formula & method & TS B···Cl distance (bond cleavage) [angstrom] & magnitude of the imaginary frequency at the transition state in the rigid-slab approximation [cm^-1] & q$_{ads}$(TS), net Bader charge [e] & ZPVE correction to the forward barrier height [eV] \\
\hline
the reaction BCl3* → BCl2* + Cl* on Cu(111) & rev-vdW-DF2 & 2.25 & 191 & -0.63 & -0.02 \\
B–Cl bond cleavage in adsorbed BCl on Mo(110), leaving B* and Cl* & rev-vdW-DF2 & 2.20 & 184 & -0.99 & -0.01 \\